When the band of the bend of OH bonded to two Hf (the 3rd highest in wavenumber of 3 such; one mode per cell) at the reacting site after the step O-H* + Si2Cl6 → O-Si(SiCl3)Cl2* + HCl (SiCl3 = trichlorosilyl) on hydroxyl-terminated monoclinic HfO₂(1̄11) with 2.3 terminal and 2.3 bridged OH per nm² (1.3 nm² cell) is calculated with r2SCAN+rVV10 (remark: such values missed their lab check in r2SCAN+rVV10; the product may have lower forms; less sure, as it couples to atoms that were held), the ν̃_harm is 812 cm⁻¹ and the harmonic wavenumber after deuteration (H → D) is 593 cm⁻¹.